First-principles data

Q: What does r²SCAN, from the Fermi surface give for Fe3AlH (Pm-3m)?
A: The average Drude plasma frequency is 5.31 eV.

Q: What does PBEsol, from the Fermi surface give for Zr7N (R-3)?
A: The average Drude plasma frequency is 3.33 eV.

Q: What does r²SCAN, from the Fermi surface give for rhombohedral Ni4Sn3P9 (R3)?
A: The average Drude plasma frequency is 1.60 eV.

Q: What does PBE, from the Fermi surface give for hexagonal SrInSn (P63mc)?
A: The average Drude plasma frequency is 3.25 eV.

Task: estimate the r²SCAN, from the Fermi surface result for hexagonal Fe2N (P63/mmc).
Answer: average Drude plasma frequency 1.82 eV

Task: estimate the r²SCAN, from the Fermi surface result for monoclinic Tc4RuB2 (C2/c).
Answer: average Drude plasma frequency 3.06 eV

Task: estimate the PBE, from the Fermi surface result for tetragonal La2ZnSb4 (P-4m2).
Answer: average Drude plasma frequency 4.37 eV

Q: What does r²SCAN, from the Fermi surface give for orthorhombic TiRh (Cmcm)?
A: The average Drude plasma frequency is 2.43 eV.

Task: estimate the r²SCAN, from the Fermi surface result for tetragonal ScHf2ZrN4 (P4/mmm).
Answer: average Drude plasma frequency 7.87 eV

Q: What does r²SCAN, from the Fermi surface give for tetragonal SrMgIn8 (P4/m)?
A: The average Drude plasma frequency is 5.52 eV.

Q: What does r²SCAN+rVV10, from the Fermi surface give for hexagonal Ac3ZrSb3Te2 (P63/mcm)?
A: The average Drude plasma frequency is 0.83 eV.

Task: estimate the r²SCAN+rVV10, from the Fermi surface result for tetragonal Mg2NiPtSb2 (P-4m2).
Answer: average Drude plasma frequency 5.38 eV